First-principles data

r2SCAN on HSE06 geometries predicts that Mg on C's site next to S on C's site in C (Fd-3m) (charge +1, spin 1/2, about C3v symmetry, nucleus: C with 4 C at 1.47 to 1.57 Å, 1.47 Å from the atom with the most spin, mean of 6 alike) (remark: in a test radical the isotropic part was over 25% off the all-electron value) has an isotropic ¹³C hyperfine coupling constant of -8.14 MHz and a dipolar ¹³C hyperfine coupling constant T (A∥ = a_iso + 2T) of 0.58 MHz.
DD-PBE0 on HSE06 geometries gives the Ag_Si defect in β-carborundum (3C polytype, charge +1, spin 1, about C3v symmetry, nucleus: C with 3 Si at 1.88 Å and 1 Ag at 2.13 Å, 3.45 Å from the atom with the most spin) an isotropic ¹³C hyperfine coupling constant of -1.14 MHz, a dipolar ¹³C hyperfine coupling constant T (A∥ = a_iso + 2T) of -2.60 MHz and a Voronoi atomic spin population ρ of -0.013 electrons.